Computed values

When InGa3Sb4 (space group P-43m) is calculated with HSE06, the calculated minimum direct band gap is 0.53 eV, the bandgap calculated with spin–orbit coupling (SOC) is 0.28 eV and the calculated minimum direct band gap with spin-orbit coupling is 0.28 eV. When Ga0.75In0.25Sb (alloy, F-43m) is measured, the band gap is 0.5 eV (polycrystal, 300 K, electrical and optical).